Calculated properties

With r²SCAN+rVV10, we obtain for AuNiTe in F$\bar{4}$3m (at the lattice parameters of NiCuTe) a density of states within about 0.2 eV of the Fermi level of 0.379 states/eV per atom, a mean Fermi velocity of 8.086 10⁵ m/s and a largest spin moment on one atom of 0.000 μB.